Computed values

| Crystal | Case | Theory | Remark | Electron collisional ionisation rate coefficient in a Maxwellian plasma with kT_e = 2 eV [m³/s] | Electron collisional ionisation rate coefficient in a Maxwellian plasma with kT_e = 3 eV [m³/s] | Electron collisional ionisation rate coefficient in a Maxwellian plasma with kT_e = 5 eV [m³/s] | Electron collisional ionisation rate coefficient in a Maxwellian plasma with kT_e = 10 eV [m³/s] |
|---|---|---|---|---|---|---|---|
| gaseous SeMe(SH) | name: methyl(sulfanyl)selenium | binary-encounter-Bethe (BEB) theory on G0W0 levels//ωB97X-D3(BJ) | not checked against measurements | 5.8e-16 | 4e-15 | 2.2e-14 | 1e-13 |
| gaseous Te(tBu)2 | name: bis(tert-butyl)tellurium | binary-encounter-Bethe (BEB) theory on G0W0 levels//ωB97X-D3(BJ) | not checked against measurements | 1.7e-15 | 9.7e-15 | 5.1e-14 | 2.3e-13 |
| gaseous SiMeI3 | name: triiodo(methyl)silane | binary-encounter-Bethe (BEB) theory on G0W0 levels//ωB97X-D3(BJ) | not checked against measurements | 1.1e-15 | 8.2e-15 | 4.6e-14 | 2e-13 |
| gaseous Ni(CO)(PF3) | name: carbonyl(trifluorophosphine)nickel | binary-encounter-Bethe (BEB) theory on G0W0 levels//ωB97X-D3(BJ) | not checked against measurements | 5.1e-16 | 3e-15 | 1.6e-14 | 7.8e-14 |
| gaseous Si(iPr)Cl2 | name: dichloro(isopropyl)silicon | binary-encounter-Bethe (BEB) theory on G0W0 levels//ωB97X-D3(BJ) | not checked against measurements | 4.4e-16 | 3.7e-15 | 2.5e-14 | 1.3e-13 |
| gaseous SnH2Et2 | name: diethyldihydridotin | binary-encounter-Bethe (BEB) theory on G0W0 levels//ωB97X-D3(BJ) | not checked against measurements | 4.4e-16 | 3.7e-15 | 2.5e-14 | 1.3e-13 |
| gaseous NiS | name: nickel monosulfide | binary-encounter-Bethe (BEB) theory on G0W0 levels//ωB97X-D3(BJ) | not checked against measurements | 4.7e-16 | 3e-15 | 1.5e-14 | 6.4e-14 |
| gaseous BMe(NH2) | name: amido(methyl)boron | binary-encounter-Bethe (BEB) theory on G0W0 levels//ωB97X-D3(BJ) | not checked against measurements | 4.2e-16 | 2.4e-15 | 1.3e-14 | 6.1e-14 |
| gaseous Nb(NtBu)Br3 | name: tribromo(tert-butylimido)niobium | binary-encounter-Bethe (BEB) theory on G0W0 levels//ωB97X-D3(BJ) | not checked against measurements | 8.2e-16 | 7e-15 | 4.6e-14 | 2.3e-13 |
| gaseous SeCl(OEt) | name: chloro(ethoxo)selenium | binary-encounter-Bethe (BEB) theory on G0W0 levels//ωB97X-D3(BJ) | not checked against measurements | 4.3e-16 | 3.3e-15 | 2.1e-14 | 1.1e-13 |
| gaseous Si(nBu)F3 | name: butyltrifluorosilane | binary-encounter-Bethe (BEB) theory on G0W0 levels//ωB97X-D3(BJ) | not checked against measurements | 1.3e-16 | 1.6e-15 | 1.4e-14 | 9e-14 |
| gaseous RuI2 | name: ruthenium diiodide | binary-encounter-Bethe (BEB) theory on G0W0 levels//ωB97X-D3(BJ) | not checked against measurements | 9.6e-16 | 6.7e-15 | 3.6e-14 | 1.5e-13 |
| gaseous GaClBr2 | name: dibromochlorogallium | binary-encounter-Bethe (BEB) theory on G0W0 levels//ωB97X-D3(BJ) | not checked against measurements | 3.2e-16 | 3e-15 | 2.1e-14 | 1.1e-13 |
| gaseous Pt(CO)2(PMe3) | name: dicarbonyl(trimethylphosphine)platinum | binary-encounter-Bethe (BEB) theory on G0W0 levels//ωB97X-D3(BJ) | not checked against measurements | 1.3e-15 | 7.8e-15 | 4.2e-14 | 2e-13 |
| gaseous BFI2 | name: fluorodiiodoborane | binary-encounter-Bethe (BEB) theory on G0W0 levels//ωB97X-D3(BJ) | not checked against measurements | 5.3e-16 | 4.1e-15 | 2.4e-14 | 1.1e-13 |
| gaseous ZnEt(OtBu) | name: (tert-butoxo)(ethyl)zinc | binary-encounter-Bethe (BEB) theory on G0W0 levels//ωB97X-D3(BJ) | not checked against measurements | 4.6e-16 | 3.9e-15 | 2.7e-14 | 1.4e-13 |